Formula & Space group & Case & Method & Result \\
\hline
Fe₃Ge & Fm-3m, No. 225 & +0.5% uniaxial strain parallel to [111] & PBEsol+DMFT & max. long-lived d moment (PM state) 2.353 Bohr magnetons; largest equal-time local magnetic moment of any d shell 2.609 Bohr magnetons \\
Ag₂Ni₂TeO₆ & C2/m, No. 12 & - & PBEsol+DMFT & max. long-lived d moment (PM state) 1.863 Bohr magnetons; largest equal-time local magnetic moment of any d shell 1.904 Bohr magnetons \\
MnTaNb & P3m1, No. 156 & - & PBEsol+DMFT & max. long-lived d moment (PM state) 0.224 Bohr magnetons; largest equal-time local magnetic moment of any d shell 2.051 Bohr magnetons; quasiparticle mass renormalisation 1.214 \\
MnF₃ & Pm-3m, No. 221 & - & PBEsol+DMFT & max. long-lived d moment (PM state) 3.897 Bohr magnetons; largest equal-time local magnetic moment of any d shell 3.950 Bohr magnetons \\
Cd₂SnCuSe₄ & Imm2, No. 44 & - & PBEsol+DMFT & max. long-lived d moment (PM state) 0.009 Bohr magnetons; largest equal-time local magnetic moment of any d shell 0.308 Bohr magnetons; quasiparticle mass renormalisation 1.000 \\
SrCuNiP2 & F222 & F222 order & PBEsol+DMFT & max. long-lived d moment (PM state) 0.074 Bohr magnetons; largest equal-time local magnetic moment of any d shell 0.955 Bohr magnetons; quasiparticle mass renormalisation 1.197 \\
Nb6AlSb & Pm-3 & - & PBEsol+DMFT & max. long-lived d moment (PM state) 0.164 Bohr magnetons; largest equal-time local magnetic moment of any d shell 1.743 Bohr magnetons; quasiparticle mass renormalisation 1.131 \\
MnPtNi₂ & P4/mmm, No. 123 & 2.5 GPa & PBEsol+DMFT & max. long-lived d moment (PM state) 3.644 Bohr magnetons; largest equal-time local magnetic moment of any d shell 3.792 Bohr magnetons \\